DFT results

Within HSE06 hybrid DFT, a (100)-oriented ordered Hg₀.₂Zn₀.₈Te surface (I4̄m2) (8.7 Å thick) is found to have a mean nearest-neighbor separation of 2.633 Å, a separation of the film's two opposite outermost atomic planes of 7.176 Å and a minimum atomic pair distance r_min of 2.603 Å.

SrMgBiI (R3̄m) was studied in DFT-LDA (remark: doubtful), where its m_e* equals 0.34 m₀.

Within DFT (PBEsol), a neutral As antisite on the Al site (site 3 of 6) in InAl₆P₄As₃ (R3m) (42-atom supercell, referenced to the pure elements) (remark: doubtful: it relaxed to a cell whose proportions differ from the given one's by over 8%) is found to have an E_form of 2.37 eV.

The (010) surface of MgCdSeTe (Cc) (17.6 Å film) was studied in DFT (PBEsol), where its valence band maximum below the vacuum level equals 5.76 eV.

Within r2SCAN meta-GGA, the (110) surface of TiRhCoSn (F-43m) (6.5 Å film) (remark: not the ground state) is found to have a density of states within about 0.2 eV of the Fermi energy of 0.519 states/eV per atom and a spin polarization P close to the Fermi level of 13.23 %.

A neutral Pt monovacancy in Fe₃PtPdNi₇ (Pmm2) (48-atom supercell, referenced to the pure elements) was studied in r2SCAN meta-GGA, where its E_form equals 2.32 eV.

Within r2SCAN meta-GGA, Be substituting for B in BaB2VO6 (R-3) (1 in 8) is found to have an energy of substitution of 0.80 eV.

BaCo₂P₂O₈ (R3̄) was studied in DFT (PBEsol), where its density of states within about 0.4 eV of the Fermi energy equals 0.310 states/eV per atom, its spin polarization P close to the Fermi level equals -99.85 % and its largest single-site spin moment (m_max) equals 2.569 μ_B.

WMn₂ (P6₃/mmc) was studied in DFT (PBEsol), where its density of states within about 0.4 eV of the Fermi energy equals 1.254 states/eV per atom.

Hf4Zr11MoC8N8 (Fmm2) was studied in vdW-DF-cx, where its density of states within about 0.4 eV of the Fermi energy equals 0.263 states/eV per atom.

Within rev-vdW-DF2, Pt₃Cu₁₆Au₂Zn₃ (C2) (distant pair) (remark: doubtful: it includes the strain energy of another functional's geometry) is found to have a defect pairing energy (negative when pairing is favourable) of -0.038 eV.

a (100)-oriented CoPtCu surface (I4mm) (6.7 Å thick) was studied in r2SCAN meta-GGA, where its total magnetic moment per atom equals 0.79 μB per atom.

Ta₁₂Sn₃Au (Fm3̄) was studied in DFT (PBEsol), where its polycrystalline longitudinal sound velocity equals 4.105 km s⁻¹, its v_t (polycrystal) equals 1.780 km s⁻¹ and its Θ_D (elastic) equals 228.4 K.

Within HSE06 hybrid DFT, substitutional Ni in Au (Im3̄m) (with 3.12% nickel) is found to have a density of states within about 0.4 eV of the Fermi energy of 0.252 states/eV per atom.

Mg3PtPd2Zn3 (P-62m) was studied in MS2, where its density of states within about 0.4 eV of the Fermi energy equals 0.335 states/eV per atom.

Within PET-OMat-S (machine-learned potential), neutral interstitial He in KGa (Pnma) (32-site supercell, μ_Ga at the Ga-rich limit) is found to have an E_form of 0.06 eV.

Within mBEEF, a substitutional Zn impurity at the Mg site in MgPt₂Ga (I4/mmm) (1 of 8 replaced) is found to have a density of states within about 0.4 eV of the Fermi energy of 0.243 states/eV per atom.

Ir₂NiO₆ (P4₂/mnm) was studied in r2SCAN meta-GGA, where its unit cell dimension a equals 4.456 Å, its cell length c equals 9.283 Å, its mass per unit volume equals 9.713 g/cm^3, its mean nearest-neighbor separation equals 1.925 Å and its minimum atomic pair distance r_min equals 1.918 Å.

Within DFT (PBEsol), a (100)-oriented ordered Cd₀.₈Hg₀.₂O surface (C2/m) (14.4 Å thick) is found to have a specific surface energy of 1.37 J m-2.

Within HLE17, a neutral Y monovacancy in Y₃CoAlS₇ (P6₃) (calculated in a cell of 24 atoms) (remark: doubtful: the moment doesn't fit the electron count, so bands are partly filled on this k-mesh) is found to have a total spin moment m_s of the cell of 0.883 μ_B and a largest single-site spin moment (m_max) of 0.160 μ_B.

Within HSE06 hybrid DFT, a (100)-oriented CsAg₃Se₂ surface (C2/m) (22.8 Å thick) is found to have a mean nearest-neighbor separation of 2.809 Å, a separation of the film's two opposite outermost atomic planes of 21.43 Å and a minimum atomic pair distance r_min of 2.537 Å.

A substitutional Bi impurity at the Sb site (3-fold site) in Sb₂AsSe₂ (C2/m) (1 of 12 replaced) was studied in r2SCAN+D3(BJ), where its energy of substitution equals -0.14 eV.

A neutral Se monovacancy (site 1 of 4) in GaAlTeSe (P3m1) (48-atom supercell, referenced to the pure elements) was studied in r2SCAN+D3(BJ), where its E_form equals 3.59 eV.

Within r2SCAN meta-GGA, a neutral N monovacancy (site 2 of 3) in InAl₂N₃ (Cc) (36-atom supercell, referenced to the pure elements) is found to have an E_form of 4.58 eV.